DFT results

| formula | system | theory | remark | result |
|---|---|---|---|---|
| clean Mo(110) surface | band of the W-F stretch of F bonded to W (one mode per cell) at the reacting site after the step WF6 → WF5* + F*, 1.1 nm² cell | PBEsol | the product may have lower forms | average length of the stretching bonds 1.912 Å |
| a-Ta$_{2}$O$_{5}$ (4.7 OH/nm²) | band of the Ta-O stretch of OH bonded to Ta (the lower in wavenumber of 2 such; one mode per cell), 1.3 nm² cell | rev-vdW-DF2 | one small patch, and a learned potential made the glass | average length of the stretching bonds 1.990 Å |
| hydroxylated (101) face of α-cristobalite SiO$_{2}$ with 4.9 OH nm⁻² present as single silanols | band of the Si-O stretch of O bonded to Ru and Si (one mode per cell) at the reacting site before the step O-Ru(EtCp)* + N2H4 → O-Ru(NHNH2)* + EtCpH (earlier: Ru(EtCp)(dmpd) binds at O-H and loses dmpd as Hdmpd; dmpd = 2,4-dimethylpentadienyl), 1.6 nm² cell | r2SCAN+rVV10 | - | average length of the stretching bonds 1.591 Å; longitudinal interatomic force constant (Cartesian IFC) of the bond 31.1 eV/Å²; share of the assigned vibration in the band 60 % |
| amorphous Si3N4 with 4.3 NH2 and 4.3 NH per nm² | band of the Si-N stretch of NH2 bonded to Si (mixed with the motion of the slab's own bonds; 6 modes per cell), 1.2 nm² cell | PBEsol | one small patch, and a learned potential made the glass | average length of the stretching bonds 1.740 Å |
| hydroxylated monoclinic HfO$_{2}$($\bar{1}$11) with terminal and bridging OH densities of 2.3 and 2.3 nm⁻² respectively | band of the O-H stretch of hydrogen-bonded OH bonded to two Hf (the lower in wavenumber of 2 such; one mode per cell) at the reacting site after the step O-H* + Si2Cl6 → O-Si(SiCl3)Cl2* + HCl (SiCl3 = trichlorosilyl), 1.3 nm² cell | r2SCAN+rVV10 | the product may have lower forms | average length of the stretching bonds 0.990 Å; longitudinal interatomic force constant (Cartesian IFC) of the bond 36.6 eV/Å²; H···O H-bond distance 1.78 Å |
| p(2×2) asymmetric-dimer phase of bare Si(100) | band of the Si-Cl stretch of Cl bonded to Si (one mode per cell) at the reacting site after the step SiMe3Cl → SiMe3* + Cl*, 1.2 nm² cell | rev-vdW-DF2 | the product may have lower forms | average length of the stretching bonds 2.111 Å |
| clean Ir(111) surface | band of the antisymmetric C-H stretch of CH3 bonded to Si (6 modes per cell) at the reacting site after the step SiHMe3 → SiMe3* + H*, 1.0 nm² cell | PBEsol | the product may have lower forms | average length of the stretching bonds 1.106 Å |
| clean W(110) surface | band of the Mo-O stretch of O bonded to Mo and two W (mixed with the symmetric W-O stretch of O bonded to Mo and two W; one mode per cell) at the reacting site before the step MoO2Cl* → MoO2* + Cl* (earlier: MoO2Cl2 dissociates at its bond to Cl), 1.1 nm² cell | PBEsol | other bonds also changed, which the equation doesn't show | average length of the stretching bonds 1.950 Å |
| clean Ru(0001) surface | band of the antisymmetric C-H stretch of CH3 bonded to N (2 modes per cell) at the reacting site before the step NMe2* → NMe* + CH3* (earlier: NMe2 is adsorbed alone), 1.0 nm² cell | PBEsol | - | average length of the stretching bonds 1.108 Å |
| hydroxylated α-Al$_{2}$O$_{3}$(0001) surface with 15.3 bridging OH groups per nm² | band of the symmetric Mo-F stretch of F bonded to Mo (one mode per cell) at the reacting site after the step O-H* + O-MoF5* → (O)2MoF4* + HF (earlier: MoF6 binds at O-H and loses F as HF), 1.4 nm² cell | PBEsol | the product may have lower forms | average length of the stretching bonds 1.885 Å |
| a-InGaZnO$_{4}$ (6.9 OH/nm²) | band of the symmetric Si-O stretch of O bonded to Ga and Si (mixed with the Ga-O stretch of O bonded to Ga and Si; one mode per cell) at the reacting site after the step O-H* + O-SiH2(NEt2)* → (O)2SiH2* + HNEt2 (earlier: SiH2(NEt2)2 binds at O-H and loses NEt2 as HNEt2), 1.2 nm² cell | PBEsol | one small patch, and a learned potential made the glass; the product may have lower forms | average length of the stretching bonds 1.639 Å |
| Ge(111), with one H on each top Ge atom | band of the Ge-H stretch of GeH bonded to three Ge (5 modes per cell) at the reacting site before the step Ge-H* + Hf(NMe2)4 → Ge-Hf(NMe2)3* + HNMe2, 1.2 nm² cell | rev-vdW-DF2 | - | average length of the stretching bonds 1.560 Å |